At the r2SCAN+rVV10 level, a surface Ta atom (bonded to 10 Ta, and to N of the adsorbate; level with the adsorbate-free surface's top heavy atom; one of 2 alike) beside reacted NO (split into N (on Ta) and O (on Ta)) on uncovered (110) face of tantalum (adsorbed at an areal density of 0.81/nm²) (remark: other products may be lower) shows a lower end of the Ta–Ta bond-length range of 2.76 Å, a longest Ta–Ta bond of 3.36 Å and a Ta–N bond length to the adsorbate of 2.22 Å.